| crystal | symmetry | case | method | result |
|---|---|---|---|---|
| NbMoTe4 | P-3m1 | - | r2SCAN+rVV10 | density of states within about 0.4 eV of the Fermi level 0.439 states/eV per atom |
| CdMnSSe | Pmm2 | ferromagnetic (010) planes stacked antiferromagnetically | PBEsol | magnetic moment 0.00 μB per atom |